Task: estimate the rev-vdW-DF2 result for the band of the C-H stretch of CH bonded to three Si (one mode per cell) at the reacting site after the step PH3(g) → PH2* + H* (at the two atoms of one dimer (bare Si and bare C)) on clean Si(001)-2×1 (2.4 nm² cell) (remark: the product may have lower forms).
Answer: mean length of the stretching bonds 1.109 Å